Computed values

Task: estimate the DFT-r2SCAN result for Nb2Cu2Be15 (R-3m).
Answer: bulk elastic modulus 151 GPa